amorphous In-Ga oxide (In:Ga = 3:1), In atom (bonded to 6 O; 3.47 Å from the defect) at interstitial H (charge -1; as H on metal; nearest metals Ga at 1.7 Å, In at 1.7 Å, Ga at 2.6 Å, In at 2.9 Å and In at 3.4 Å) / LAK on r2SCAN geometries (remark: such values missed their lab check, which had only other elements; a learned potential made the glass; usually not the lowest form at this charge; includes a lasting rearrangement of the glass; the sign means little, as η is near 1) / quadrupole coupling C_Q of ¹¹⁵In: 225 MHz
a-InGaZnO4 model prepared by cooling at 270 K/ps, In atom (bonded to 4 O; 3.04 Å from the defect) at interstitial H (charge +1; as a hydroxyl; nearest metals Ga at 2.6 Å, Zn at 2.7 Å, In at 2.7 Å, In at 3.0 Å and In at 3.0 Å) / LAK on r2SCAN geometries (remark: such values missed their lab check, which had only other elements; a learned potential made the glass; includes a lasting rearrangement of the glass; the sign means little, as η is near 1) / quadrupole coupling C_Q of ¹¹⁵In: 127 MHz
amorphous In-Ga-Zn oxide (In:Ga:Zn = 1:3:2), In atom (neighbours O at 2.05, 2.06, 2.08 and 2.11 Å; nearest metal Zn at 3.10 Å; 3.49 Å from the defect) at interstitial H (charge +1; as a hydroxyl; nearest metals Zn at 2.5 Å, In at 2.7 Å, Zn at 2.8 Å, Ga at 3.0 Å and Zn at 3.0 Å) / HSE06 on r2SCAN geometries (remark: such values missed their lab check, which had only other elements; a learned potential made the glass) / quadrupole coupling C_Q of ¹¹⁵In: 304 MHz / field-gradient asymmetry η: 0.19
amorphous In-Zn-O with In:Zn = 2:1, In atom (bonded to 6 O; 2.75 Å from the defect) at interstitial H (charge +1; as a hydroxyl; nearest metals Zn at 2.3 Å, In at 2.6 Å, In at 2.7 Å, In at 2.8 Å and In at 2.8 Å) / HSE06 on r2SCAN geometries (remark: such values missed their lab check, which had only other elements; a learned potential made the glass) / quadrupole coupling C_Q of ¹¹⁵In: -218 MHz
amorphous In-Ga-Zn oxide (In:Ga:Zn = 3:1:1), In atom (bonded to 5 O; 3.87 Å from the defect) at an O vacancy (charge +2; the missing O was bonded to 2 In and 2 Zn; nearest metals In at 2.0 Å, Zn at 2.3 Å, Zn at 2.3 Å, In at 3.0 Å and Zn at 3.4 Å) / HSE06 on r2SCAN geometries (remark: such values missed their lab check, which had only other elements; a learned potential made the glass; includes a lasting rearrangement of the glass) / quadrupole coupling C_Q of ¹¹⁵In: -268 MHz
amorphous In-Ga-Zn-O (In:Ga:Zn = 5:1:3), In atom (with a share of the trapped electrons; neighbours O at 2.06, 2.17, 2.30 and 2.39 Å; nearest metal In at 2.92 Å; 1.68 Å from the defect) at an O vacancy (charge 0; the missing O was bonded to 3 In and 1 Zn; nearest metals In at 1.7 Å, In at 1.8 Å, In at 2.7 Å, Zn at 2.7 Å and In at 3.6 Å) / LAK on r2SCAN geometries (remark: such values missed their lab check, which had only other elements; a learned potential made the glass; the sign means little, as η is near 1) / quadrupole coupling C_Q of ¹¹⁵In: 250 MHz / field-gradient asymmetry η: 0.87
amorphous In-Ga-Zn oxide (In:Ga:Zn = 5:1:6), In atom (bonded to 6 O; to 5 O without the defect; 2.93 Å from the defect) at an O vacancy (charge 0; the missing O was bonded to 3 In and 1 Zn; nearest metals In at 1.5 Å, Zn at 1.8 Å, In at 2.3 Å, In at 2.9 Å and Zn at 3.3 Å) / HSE06 on r2SCAN geometries (remark: such values missed their lab check, which had only other elements; a learned potential made the glass; the sign means little, as η is near 1) / quadrupole coupling C_Q of ¹¹⁵In: -322 MHz
amorphous In-Ga-Zn oxide (In:Ga:Zn = 1:1:2), In atom (with a share of the trapped electrons; neighbours O at 2.10, 2.15 and 2.23 Å; nearest metal Zn at 2.78 Å; 1.76 Å from the defect) at an O vacancy (charge 0; the missing O was bonded to 1 In and 2 Zn; nearest metals In at 1.8 Å, Zn at 1.8 Å, Zn at 2.2 Å, Zn at 2.8 Å and In at 3.4 Å) / LAK on r2SCAN geometries (remark: such values missed their lab check, which had only other elements; a learned potential made the glass) / quadrupole coupling C_Q of ¹¹⁵In: 284 MHz / field-gradient asymmetry η: 0.86
amorphous In-Zn-O with In:Zn = 1:1, In atom (bonded to 6 O; 3.73 Å from the defect) at an O vacancy holding one H (charge +1; as H on metal; the missing O was bonded to 4 In; nearest metals In at 2.1 Å, In at 2.1 Å, In at 2.4 Å, In at 2.5 Å and In at 3.6 Å) / LAK on r2SCAN geometries (remark: such values missed their lab check, which had only other elements; a learned potential made the glass) / quadrupole coupling C_Q of ¹¹⁵In: 157 MHz
amorphous In-Ga-Zn-O (In:Ga:Zn = 2:1:1), In atom (bonded to 4 O and 1 H; to 6 O without the defect; 1.82 Å from the defect) at an O vacancy holding one H (charge -1; as H on metal; the missing O was bonded to 3 In and 1 Zn; nearest metals Ga at 1.6 Å, In at 1.7 Å, In at 2.4 Å, Zn at 3.0 Å and In at 3.6 Å) / HSE06 on r2SCAN geometries (remark: such values missed their lab check, which had only other elements; a learned potential made the glass; metals trap two of the electrons, and in HSE06 such forms are almost never as stable as charge +1) / quadrupole coupling C_Q of ¹¹⁵In: -149 MHz
a-In2O3, In atom (neighbours O at 2.05, 2.14, 2.19, 2.20 and 2.54 Å; H at 1.86 Å; nearest metal In at 3.13 Å; 1.86 Å from the defect) at interstitial H (charge -1; as H on metal; nearest metals In at 1.9 Å, In at 1.9 Å, In at 2.7 Å, In at 2.7 Å and In at 3.4 Å) / LAK on r2SCAN geometries (remark: such values missed their lab check, which had only other elements; a learned potential made the glass; usually not the lowest form at this charge; includes a lasting rearrangement of the glass; the sign means little, as η is near 1) / quadrupole coupling C_Q of ¹¹⁵In: 220 MHz / field-gradient asymmetry η: 0.93
amorphous In-Ga-Zn-O (In:Ga:Zn = 4:1:1), In atom (bonded to 5 O; to 6 O without the defect; 2.60 Å from the defect) at an O vacancy (charge +2; the missing O was bonded to 3 In and 1 Ga; nearest metals Ga at 2.1 Å, In at 2.5 Å, In at 2.5 Å, In at 2.6 Å and Zn at 2.8 Å) / LAK on r2SCAN geometries (remark: such values missed their lab check, which had only other elements; a learned potential made the glass) / quadrupole coupling C_Q of ¹¹⁵In: -245 MHz